Se substituting for I (site 3 of 4) in I [C2] (1 in 24) was studied in LDA (remark: doubtful: it includes the strain energy of another functional's geometry), where its substitution energy equals 0.96 eV.